Simulation summary

| compound | system | functional | remark | C_Q (e²qQ/h) of ¹⁷O [MHz] | η (EFG) |
|---|---|---|---|---|---|
| InGaZnO<sub>4</sub> (amorphous, quench rate = 3 K/ps) | O atom (bonded to 1 In, 1 Ga and 1 Zn at 1.81 to 2.03 Å), defect-free, quenched sample 4 | r²SCAN | such values missed their lab check; a learned potential made the glass | 5.48 | 0.02 |